Within DFT (PBEsol), a Te substitutional on Sb (TeSb) (next to 4 Ga) in Ga2AlSb3 (space group #157) (1 in every 18 substituted) (remark: doubtful) is found to have a ΔE_sub of 0.16 eV.